First-principles data

r2SCAN+U predicts that KNa4FeO4 (Pbca) has a hole effective mass along the a axis of 7.9 mₑ.

r²SCAN gives MgP (P42/mnm, no. 136) a m* of holes parallel to the (001) plane of 0.32 mₑ.

r²SCAN predicts that AgAsO3 (C2/c, no. 15) has a hole effective mass mh* at 13° from the (100) normal of 2.0 mₑ, a hole effective mass along [010] of 3.2 mₑ and a m* of holes at 13° from the c-axis of 20 mₑ.

r2SCAN+rVV10 gives C17H10Br2F2N6 (P21/m, no. 11) a hole effective mass along the a axis of 0.88 mₑ, a hole effective mass along [010] of 1.9 mₑ and an out-of-plane hole effective mass (⊥ ab) of 38 mₑ.

r2SCAN+rVV10 gives K3CrPu2Se6 (C2/m, no. 12) a hole effective mass along [010] of 0.36 mₑ, a hole eff. mass (4° from a) of 0.76 mₑ and a hole effective mass at 4° from the normal to the ab plane of 9.3 mₑ.

r2SCAN+rVV10 predicts that GaSb (P42/mnm, no. 136) has a m* of holes parallel to the (001) plane of 0.31 mₑ and a hole eff. mass (c direction) of 0.63 mₑ. Experimentally, GaSb (F-43m) has a hole mass of 0.06 m_e (smallest effective mass). Experimentally, GaSb (cubic, F-43m) has a hole mass of 0.4 m_e.

r2SCAN+U gives MgCoSiO4 (Pnma) a hole effective mass along [010] of 2.4 mₑ, a hole effective mass along the a axis of 8.6 mₑ and a hole eff. mass (c direction) of 11 mₑ.

r2SCAN+rVV10 gives BaDyCuTe3 (Cmcm, no. 63) a hole effective mass along the a axis of 0.26 mₑ, a hole eff. mass (c direction) of 0.67 mₑ and a hole effective mass along [010] of 0.82 mₑ.

r²SCAN gives zircon-type LuVO4 a m* of holes parallel to the (001) plane of 5.0 mₑ and a hole eff. mass (c direction) of 8.0 mₑ.

r2SCAN+rVV10 predicts that HfTeSe4 (P2/m) has a hole eff. mass (c direction) of 0.14 mₑ, a hole effective mass along the a axis of 0.78 mₑ and a hole effective mass along [010] of 0.84 mₑ.

r2SCAN+rVV10 gives ordered RbI0.375Br0.125Cl0.5 (R-3m, no. 166) a m* of holes parallel to the (001) plane of 3.2 mₑ.

r²SCAN predicts that K3OsN3 (Cmcm, no. 63) has a hole effective mass along [010] of 3.2 mₑ, a hole effective mass along the a axis of 5.7 mₑ and a hole eff. mass (c direction) of 6.3 mₑ.

r2SCAN+rVV10 gives Pb(O2)Br2 (C2/m, no. 12) a hole effective mass along the a axis of 2.0 mₑ, a hole effective mass along [010] of 2.8 mₑ and an out-of-plane hole effective mass (⊥ ab) of 27 mₑ.

r2SCAN+rVV10 gives BiInSe3 (Pnma, no. 62) a hole effective mass along [010] of 0.90 mₑ, a hole effective mass along the a axis of 1.3 mₑ and a hole eff. mass (c direction) of 1.7 mₑ.

r2SCAN+U+rVV10 gives NaYCoCl6 (P-31c) a m* of holes parallel to the (001) plane of 14 mₑ and a hole eff. mass (c direction) of 35 mₑ.

r²SCAN gives InHfTaO6 (P-31c, no. 163) a m* of holes parallel to the (001) plane of 7.6 mₑ and a hole eff. mass (c direction) of 0.98 mₑ.